First-principles data

Q: What does DD-RSH-CAM give for C7H4Br2O in P21/m (-1.5% biaxial strain in the (010) plane)?
A: The calculated Eg is 4.0 eV.

Task: estimate the HSE06+D3(BJ) result for Sn₃SSe₃Te₂ in P3m1 (P3m1 chemical order, 12% hetero-pairs).
Answer: calculated Eg 0.0 eV

Task: estimate the DFT-LDA result for the Y-Al-Zn compound Y₄Al₅Zn in Amm2 ([100] axis strained uniaxially by +1%).
Answer: calculated Eg 0.0 eV

Task: estimate the rVV10 result for CH8N4O4Te in P-1.
Answer: bulk modulus K 18 GPa

Q: What does PET-OMat-S (machine-learned potential) give for Cr3Ni in Pm-3n (-0.5% biaxial strain in the (001) plane)?
A: The strain energy per atom is 0.796 meV/atom and the mean in-plane stress (negative in compression) is -2.219 GPa.

Q: What does PET-OMat-S (machine-learned potential) give for TaTiCo6 in Pmm2 (-2% biaxial strain in the (001) plane)?
A: The strain energy per atom is 10.37 meV/atom and the mean in-plane stress (negative in compression) is -7.232 GPa.

Q: What does vdW-DF2 give for Mn₆NiAs₂ (manganese nickel arsenide) in P6̄2m (remark: doubtful: it includes the strain energy of another functional's geometry)?
A: The heat of formation is 0.2 eV per atom.

Q: What does r²SCAN+rVV10 give for CrWN₂ (chromium tungsten nitride) in Pmm2?
A: The density of states N(E) averaged over approximately EF ± 0.2 eV is 0.636 states/eV per atom and the Fermi-surface average of vF is 3.285 10⁵ m/s.

Q: What does MACE-MPA-0 (machine-learned potential) give for TiFeRhGe (titanium iron rhodium germanide) in F4̄3m (at the lattice parameters of MnFeRhGe)?
A: The longitudinal wave speed cL in a polycrystal is 6.255 km s⁻¹, the transverse sound velocity vt of the polycrystalline aggregate is 2.795 km s⁻¹ and the elastic Debye temperature θD is 398.7 K.

Q: What does EV93 give for In₂Ba₃O₅Se in P4/mmm?
A: The average electron effective mass is 0.22 m₀.

Q: What does GGA-PBEsol give for Au3Cu2 in R-3m?
A: The density of states N(E) averaged over approximately EF ± 0.2 eV is 0.297 states/eV per atom.

Q: What does GGA-PBEsol give for the Lu-Ni-Ir-Al compound Lu₂NiIrAl₄ in Amm2 ((010) plane strained biaxially by +1.5%)?
A: The V/N is 18 Å³ per atom.

Task: estimate the GGA-PBEsol result for W₂Se (tungsten selenide) in C2/m.
Answer: density of states N(E) averaged over approximately EF ± 0.4 eV 0.595 states/eV per atom

Q: What does r²SCAN+D3(BJ) give for Re₂W₂S₇Se in P3m1 (external pressure of 2 GPa)?
A: The density of states N(E) averaged over approximately EF ± 0.4 eV is 0.452 states/eV per atom.

Task: estimate the r2SCAN meta-GGA result for Ca3ScNP2 in Immm.
Answer: heat of formation -1.5 eV per atom

Q: What does HSE06 hybrid DFT give for Rb₂AgCrI₆ (rubidium silver chromium iodide) in P3̄m1?
A: The magnetization M is 0.3 Bohr magnetons per atom.